Calculated properties

- Si: silicon with 1 C and 2 Si added, structure ba9000: PBEsol energy from the start -0.23 eV